Simulation summary

We ran DFT-PBEsol on a neutral Cr antisite on the Pd site (site 2 of 5) in tetragonal CrPd14Te (P4/mmm, tetragonal) (vs. pure elements, 32 atoms/cell) and found that its defect formation enthalpy ΔHf is 0.0 eV.
When substitutional N on the S site (site 1 of 6) in trigonal HfZrTiS6 (P3m1, trigonal) (1/24 substitution) is calculated with HSE06+D3(BJ) (remark: doubtful), the calculated largest energy gap near the Fermi level is 0.728 eV, the total magnetic moment per cell is 0.500 μB and the highest spin moment of any atom is 0.111 μB.
When the orthorhombic Sc3SeS2 (100) surface (Immm, orthorhombic) (slab thickness = 3.7 Å) is calculated with DFT-r2SCAN, the mean density of states in a window of roughly ±0.2 eV centred on EF is 0.591 states/eV per atom.
When the (0001) surface of CoPt2Al4 (R-3m) (13.5 Å film) is calculated with r²SCAN+rVV10 (remark: doubtful: it includes the strain energy of another functional's geometry), the surface energy σ is 1.7 J/m2.
When cubic TaFeRhZn (F-43m, cubic) is calculated with vdW-DF, the mean density of states in a window of roughly ±0.2 eV centred on EF is 0.186 states/eV per atom and the mean magnitude of the group velocity on the Fermi surface is 2.966 10⁵ m/s.
When a neutral Ga monovacancy (site 5 of 7) in rhombohedral Ga7P3As4 (R3m, rhombohedral) (42-atom supercell) is calculated with DFT-PBEsol, the calculated largest energy gap near the Fermi level is 0.637 eV and the calculated E_gap (HOMO-LUMO) is 0.000 eV.
We ran SevenNet-l3i5 (machine-learned potential) on orthorhombic RuCoNiCu2Al5 (Amm2, orthorhombic) and found that its GH is 39.37 GPa, its Hill-averaged Young's modulus is 109.3 GPa, its maximum zone-centre vibrational frequency of the computational cell is 357.2 cm-1, its mixing enthalpy with respect to Amm2 RuNi2Cu2Al5 and Amm2 RuCo2Cu2Al5 is -4.082 meV atom⁻¹, its Poisson's ratio (Voigt–Reuss–Hill average) is 0.388 and its isotropic aggregate VP is 5.863 km s⁻¹.
We ran DFT-HSE06 on substitutional Ga on the Zn site in monoclinic Mg6ZnAl (C2/m, monoclinic) (1/4 substitution) (remark: doubtful: it includes the strain energy of another functional's geometry) and found that its substitutional energy is -0.2 eV.
When rhombohedral Ti5Mo2C7 (R-3m, rhombohedral) is calculated with DFT-PBEsol, the heat of formation is -0.7 eV per atom.
When monoclinic Cu4Zn2TiGeS8 (Pm, monoclinic) is calculated with DFT-HSE06, the energy at which optical absorption first reaches 10 per micrometre is 2.614 eV, the reflectance (589 nm) is 23.81 %, the 589 nm refractive index is 2.906, the Im(ñ) at 589 nm is 0.007, the 193 nm refractive index is 2.352 and the Im(ñ) at 193 nm is 1.327.
When a neutral Ni-on-Co antisite (site 1 of 3) in Co3PdNi3 (I4mm) (35-atom cell, from the pure elements) is calculated with DFT-PBEsol, the defect formation enthalpy ΔHf is 0.0 eV.
We ran DFT-r2SCAN on a neutral Al antisite on the In site (site 4 of 5) in monoclinic In5AlAs6 (Pm, monoclinic) (vs. pure elements, 24 atoms/cell) and found that its defect formation enthalpy ΔHf is -0.4 eV.
We ran SOGGA on a neutral Co vacancy (site 1 of 3) in Ti6TaCo5 (Immm) (24-atom cell) and found that its mean density of states in a window of roughly ±0.4 eV centred on EF is 1.007 states/eV per atom, its total magnetic moment per cell is 0.004 μB and its highest spin moment of any atom is 0.002 μB.
When a neutral O monovacancy (site 1 of 2) in rhombohedral NaScPb2O6 (R3, rhombohedral) (30-atom supercell) is calculated with DFT-r2SCAN, the mean radial displacement of the defect's first coordination shell (positive outward) is 0.077 Å and the greatest distance moved by any host atom is 0.486 Å.
We ran mBEEF on substitutional Cr on the Si site in tetragonal tribarium silicate (I4/mcm, tetragonal) (1/4 substitution) and found that its total magnetic moment per cell is 1.999 μB and its highest spin moment of any atom is 1.815 μB.
When the cubic Ti6In2O (111) surface (Fm-3m, cubic) (slab thickness = 19.1 Å) is calculated with DFT-HSE06, the workfunction is 4.4 eV.